Calculated properties

With DD-PBE0, we obtain for a +2 charged peroxide defect (self-trapped holes) in melt-quenched amorphous InGaZnO4 (270 K/ps) (on atoms within a few Å of an O site at the top of the valence band, originally bonded to Zn at 1.84 Å, Ga at 1.89 Å, Zn at 1.92 Å, Fermi level at the conduction band minimum, against the perfect film) (remark: a learned potential made the glass; not checked against measurements, and a related check on crystals missed; one site in one model) an energy of formation for charge state +2 of 4.17 eV. With optB88-vdW//rev-vdW-DF2, we obtain for CH3C(CH)(CH3)N adsorbed on Si-terminated hexagonal MoSi2(10-11) (remark: the same calculation in rev-vdW-DF2 missed its lab check) a formation energy w.r.t. CH4(g) + NH3(g) + H2(g) of 2.46 eV. With rev-vdW-DF2, we obtain for the CH(SiH)CHCHCHCH ring adsorbed on Ni/Si-terminated NiSi(111) (remark: this method missed its lab check) a formation energy w.r.t. SiH4(g) + CH4(g) + H2(g) of 4.20 eV. With r2SCAN meta-GGA, we obtain for O interstitial defect in amorphous In2O3 (at a site where it rests at charge 0 as a peroxide ion, with O bonded to In at 2.18 Å, In at 2.49 Å, In at 2.54 Å, and O bonded to In at 2.11 Å, In at 2.36 Å, In at 2.45 Å, Fermi level at the conduction band minimum, against ½O2) (remark: a learned potential made the glass; not checked against measurements, and a related check on crystals missed; one site in one model) an energy of formation for charge state 0 of 0.99 eV and an energy of formation for charge state -2 of -0.69 eV. Calculations on vacant O site near the boundary between non-crystalline SiO2 and non-crystalline InGaZnO4 (model 2) (1.3 Å into the amorphous InGaZnO4 from interface 2, at a site bonded to 2 In + 1 Zn, Fermi level at the VBM of amorphous InGaZnO4, against O2 molecules) with r2SCAN meta-GGA (remark: one site in one model; not checked against measurements) yield a formation energy for a defect charge of 0 of 3.48 eV. With HISS, we obtain for interstitial O in amorphous In-Zn oxide (In:Zn = 1:3) (at a site where it rests at charge 0 as a peroxide ion, with O bonded to Zn at 2.07 Å, In at 2.28 Å, In at 2.41 Å, and O bonded to Zn at 2.05 Å, Zn at 2.10 Å, In at 2.22 Å, Fermi level at the conduction band minimum, against ½O2) (remark: a learned potential made the glass; not checked against measurements, and a related check on crystals missed; a single hole may be bound too weakly; one site in one model) an energy of formation for charge state -1 of -0.48 eV. With HSE06 hybrid DFT, we obtain for a-InGaZnO (In:Ga:Zn = 1:1:4) with one O atom replaced by N (at an O site originally bonded to Ga at 1.82 Å, Zn at 1.90 Å, Zn at 1.94 Å, Fermi level at the conduction band minimum, against ½N2 and ½O2) (remark: a learned potential made the glass; not checked against measurements, and a related check on crystals missed; one site in one model) an energy of formation for charge state +1 of 5.40 eV and an energy of formation for charge state -1 of 3.98 eV. With r2SCAN meta-GGA, we obtain for F interstitial in amorphous In-Ga-O (In:Ga = 1:2) (at a site where it rests at charge -1 as a fluoride ion, with F bonded to Ga at 2.01 Å, Ga at 2.05 Å, Fermi level at the conduction band minimum, against ½F2) (remark: a learned potential made the glass; not checked against measurements; one site in one model) an energy of formation for charge state -1 of -3.33 eV. Calculations on NBN adsorbed on Rh(211) with RPBE//rev-vdW-DF2 (remark: the same calculation in rev-vdW-DF2 missed its lab check) yield a formation energy w.r.t. NH3(g) + BH3(g) + H2(g) of -0.08 eV. Calculations on CH3CCH2/Co(0001) with optB88-vdW//rev-vdW-DF2 (remark: the same calculation in rev-vdW-DF2 missed its lab check; some starts fell apart, so it may be short-lived) yield a ΔE_f [CH4(g)/H2(g) reference] of 2.39 eV. With optB88-vdW//rev-vdW-DF2, we obtain for SiH2 adsorbed on Ni(111) (remark: the same calculation in rev-vdW-DF2 missed its lab check) a ΔE_f [SiH4(g)/H2(g) reference] of -1.29 eV. Calculations on CH3C(CH3)NC(CH3)(O)O/Cu(111) with RPBE//rev-vdW-DF2 (remark: the same calculation in rev-vdW-DF2 missed its lab check) yield an E_form using CH4, NH3, H2O and H2 gases as references of 8.13 eV. Calculations on SiBrN(CH3)2 adsorbed on the Si-terminated TiSi(210) surface (b < c < a) with r²SCAN+rVV10//rev-vdW-DF2 (remark: the same calculation in rev-vdW-DF2 missed its lab check) yield a formation energy relative to CH4(g), NH3(g), SiH4(g), HBr(g) and H2(g) of -0.48 eV. With RPBE//rev-vdW-DF2, we obtain for CCHC(C)O/Ru(10-15) (remark: the same calculation in rev-vdW-DF2 missed its lab check) a formation energy w.r.t. CH4(g) + H2O(g) + H2(g) of 5.57 eV. With r2SCAN meta-GGA, we obtain for a neutral P vacancy in MoP (P-6m2) (remark: not checked against measurements) a defect formation energy with the P chemical potential set to bulk P of 3.21 eV. Calculations on SiH3SiH2 adsorbed on Ru/Si-terminated CsCl-type RuSi(110) with rev-vdW-DF2 (remark: this method missed its lab check; a bond is so stretched that an adsorbate may be little more than its pieces; some starts fell apart, so it may be short-lived) yield a ΔE_f [SiH4(g)/H2(g) reference] of -2.38 eV.